According to rev-vdW-DF2, vanadium diselenide (VSe2) (space group C2/m, monoclinic) has a density of states within about 0.4 eV of the Fermi energy of 0.600 states/eV per atom. According to DFT (r2SCAN), the point defect Sn_Zn in wurtz-stannite copper zinc silicon sulfide (1 out of 4) has an energy of substitution of 1.97 eV. Experimentally, SiO2 (P41212) has a = 4.978, c = 6.948 Å (α-cristobalite) and a density of 2.26 g/cm³ (cristobalite, X-ray density, phase in fly ash sintered at 1200 C, X-ray diffraction). According to hybrid DFT (HSE06), alpha-cristobalite SiO2 (space group P41212) has a unit-cell parameter a of 5.070 Å, a lattice parameter c of 7.086 Å, a calculated density of 2.191 g/cm3, an average nearest-neighbor distance of 1.609 Å and a closest atom–atom distance of 1.609 Å. At the DFT (r2SCAN) level, the Y2Ag2Sn(100) surface (space group P4/mbm, tetragonal) (t_film = 3.8 Å) shows an average nearest-neighbor distance of 3.019 Å, a slab thickness between the outermost nuclei of 2.781 Å and a closest atom–atom distance of 3.010 Å. At the DFT (r2SCAN) level, the point defect Ga_Pt^× in Hf4PtGa3 (space group Pmm2, orthorhombic) (32-atom supercell, referenced to the pure elements) shows an energy of formation of 1.21 eV. According to DFT (PBEsol), Zr4As3N (space group Pm-3m, cubic) has a formation enthalpy of -0.97 eV per atom. At the PET-OMat-S+D3(BJ) (machine-learned potential) level, the point defect Y_Ag^× in Y3Ag3SnSe8 (space group R-3m, rhombohedral) (30-atom supercell, referenced to the pure elements) shows an energy of formation of -4.58 eV. According to DFT (r2SCAN), the (10-10) surface of RuCu2Al6 (space group P-3m1) (10.5 Å film) has an electron work function of 4.46 eV.